Calculated properties

When an O atom (bonded to S, and to Cu of the surface) of intact adsorbed MeSO3H on bare Cu(111) (coverage 1.14 per nm²) is calculated with r2SCAN+rVV10, the bonded O–S distance is 1.46 Å, the r(O_ads–Cu_surf) is 2.14 Å and the height h above the top non-H atom of the adsorbate-free slab is 2.2 Å. We ran r2SCAN+rVV10 on a surface O atom (bonded to S of the adsorbate; 1.5 Å above the adsorbate-free surface's top heavy atom) beside reacted SF4 (split into F2OS (with O from the slab, on Ir) and 2 × F (on Ir)) on (2×2) phase of fcc-site O on Ir(111) at 1/4 ML coverage (θ = 0.98 nm⁻²) (remark: other products may be lower) and found that its bond length between surface O and adsorbate S is 1.43 Å. We ran r2SCAN+rVV10 on an O atom (in CH3O3S, which has no bond to the surface; bonded to S; accepting 2 H bonds from O) of reacted MeSO3H (split into CH3O3S (with no bond to the surface) and H (on O)) on hydroxyl-covered (0001) face of alpha-Al2O3 bearing 15.3 bridged OH groups per square nanometre (θ = 0.73 nm⁻²) (remark: other products may be lower) and found that its bonded O–S distance is 1.50 Å, its shortest HB length rHB (H to acceptor, accepted from O–H) is 1.47 Å and its height h above the top non-H atom of the adsorbate-free slab is 2.3 Å. When an O atom (in ClOS; bonded to S, and to Si of the surface) of reacted SOCl2 (split into ClOS (on Si) and Cl (on Ge)) on H:Si0.5Ge0.5(100)-(2×1) with both atoms of every dimer singly H-terminated (θ = 0.82 nm⁻²) is calculated with r2SCAN+rVV10 (remark: one random arrangement of the alloy; other products may be lower), the bonded O–S distance is 1.63 Å, the r(O_ads–Si_surf) is 1.68 Å and the height h above the top non-H atom of the adsorbate-free slab is 1.5 Å. When an O atom (in CH3O3S; bonded to S; one of 2 alike) of the adsorbed product of the step OH* + MeSO3H → O3SMe* + H2O on amorphous SiO2 with 4.1 OH per nm² (coverage 0.69 per nm²) is calculated with r2SCAN+rVV10 (remark: one small patch, and a learned potential made the glass; the surface is metastable, as it has a lower form; the product may have lower forms), the bonded O–S distance is 1.43 Å and the height h above the top non-H atom of the adsorbate-free slab is -1.0 Å. When an O atom (bonded to S, and to Rh of the surface) of intact adsorbed SO2 on bare Rh(111) slab (θ = 1.01 nm⁻²) is calculated with r2SCAN+rVV10, the bonded O–S distance is 1.53 Å, the r(O_ads–Rh_surf) is 2.14 Å and the height h above the top non-H atom of the adsorbate-free slab is 2.1 Å. When an O atom (in CH3O3S; bonded to S, and to Hf of the surface; one of 2 alike) of the adsorbed product of the step OH* + MeSO3H → O3SMe* + H2O on hydroxylated monoclinic HfO2 (-111) facet with 2.3 terminal OH and 2.3 μ-OH groups per nm² (θ = 0.76 nm⁻²) is calculated with r2SCAN+rVV10 (remark: the product may have lower forms), the bonded O–S distance is 1.48 Å, the r(O_ads–Hf_surf) is 2.24 Å and the height h above the top non-H atom of the adsorbate-free slab is 0.3 Å. We ran r2SCAN+rVV10 on an O atom (bonded to S, and to Ru of the surface) of intact adsorbed SOCl2 on bare RuAl(110) (coverage 1.00 per nm²) (remark: partly dissociated, with a bond stretched by over 18%; at best metastable, as a reacted form is lower) and found that its bonded O–S distance is 1.54 Å, its r(O_ads–Ru_surf) is 2.09 Å and its height h above the top non-H atom of the adsorbate-free slab is 2.1 Å. We ran r2SCAN+rVV10 on an O atom (in CH3O3S, which has no bond to the surface; bonded to S; accepting an H bond from N; one of 3 alike) of reacted MeSO3H (split into CH3O3S (with no bond to the surface) and H (on N)) on β-Si3N4(0001) slab terminated by 6.0 NH2 and 6.0 NH per square nanometer of surface (θ = 0.67 nm⁻²) (remark: other products may be lower) and found that its bonded O–S distance is 1.46 Å, its accepted H-bond length (H···acceptor, N donor) is 1.98 Å and its height h above the top non-H atom of the adsorbate-free slab is 1.7 Å. When an O atom (in CH3O2S; bonded to S, and to Co of the surface) of reacted MeSO3H (split into CH3O2S (on Co) and OH (on Co)) on bare Co(0001) slab (θ = 1.19 nm⁻²) is calculated with r2SCAN+rVV10 (remark: other products may be lower), the bonded O–S distance is 1.50 Å, the r(O_ads–Co_surf) is 2.19 Å and the height h above the top non-H atom of the adsorbate-free slab is 2.3 Å. When an O atom (bonded to S, and to Ru of the surface) of intact adsorbed MeSO3H on (2×2)-O_hcp/Ru(0001) at θ_O = 0.25 (θ = 0.99 nm⁻²) is calculated with r2SCAN+rVV10 (remark: at best metastable, as a reacted form is lower), the bonded O–S distance is 1.47 Å, the r(O_ads–Ru_surf) is 2.17 Å and the height h above the top non-H atom of the adsorbate-free slab is 1.0 Å.